At the PET-OMat-S (machine-learned potential) level, AuGaHg2S4 (space group #121) shows a heat of formation of -0.25 eV/atom.

At the SevenNet-l3i5 (machine-learned potential) level, Ba2Mg2SeTe3 (space group #6) shows a heat of formation of -1.32 eV/atom.

According to HSE06, HgMgSb4Si2 (space group #82) (remark: doubtful: it includes the strain energy of another functional's geometry) has a heat of formation of -0.02 eV/atom.

At the PET-OMat-S+D3(BJ) (machine-learned potential) level, In2N3Sc (space group #164) shows a heat of formation of -0.61 eV/atom.

According to BEEF-vdW, CaCu2Te2 (space group #164) has a heat of formation of -0.62 eV/atom.

According to PET-OMAD-S+D3(BJ) (machine-learned potential), BeZnCd2Se4 (space group P-42m) has a heat of formation of -0.55 eV/atom.

According to r2SCAN, AgF6Na (space group #148) has a heat of formation of -1.44 eV/atom.

According to HSE06, AuSnSrZn2 (space group #107) (remark: doubtful: it includes the strain energy of another functional's geometry) has a heat of formation of -0.45 eV/atom.

At the PET-OMAD-S (machine-learned potential) level, Se5Sn4Sr (space group #71) shows a heat of formation of -0.76 eV/atom.

At the r2SCAN level, Mg2PSb3Si2 (space group #5) shows a heat of formation of -0.20 eV/atom.

According to HSE06, PdRh (space group #187) (remark: doubtful: a missing or small moment may come from starting with too little spin, or none) has a heat of formation of 0.18 eV/atom.

At the MACE-MPA-0 (machine-learned potential) level, Ge3Se2Te (space group #11) (remark: doubtful: the cell's symmetry or starting geometry may have kept it from a lower structure) shows a heat of formation of -0.17 eV/atom.

At the BEEF-vdW level, CaZnLaAg (space group P4mm) shows a heat of formation of -0.31 eV/atom.

At the PBEsol level, Hg8SSe7 (space group #156) shows a heat of formation of -0.20 eV/atom.

According to rVV10, Cd4HgSe6Zn (space group #1) (remark: doubtful: it includes the strain energy of another functional's geometry) has a heat of formation of -0.49 eV/atom.

At the PBEsol level, Al3GaIn2P6 (space group #115) shows a heat of formation of -0.41 eV/atom.

At the AM05 level, BaGa4Ge3 (space group #123) shows a heat of formation of -0.21 eV/atom.

At the PBEsol level, BaCoNiSb2 (space group #119) shows a heat of formation of -0.45 eV/atom.

According to MACE-MPA-0 (machine-learned potential), Nb4Mo3Pt (space group Pmmm) has a heat of formation of -0.22 eV/atom.

According to PBEsol, CoGeMnTi (space group #216) has a heat of formation of -0.51 eV/atom.

At the LDA level, CdO4Zn3 (space group #115) shows a heat of formation of -1.56 eV/atom.

According to PBEsol, C4PtSi4Sn (space group #156) has a heat of formation of -0.03 eV/atom.

At the LAK level, BaO8SrY4 (space group #216) shows a heat of formation of -3.64 eV/atom.

At the PBEsol level, C2Pd (space group #205) shows a heat of formation of 1.12 eV/atom.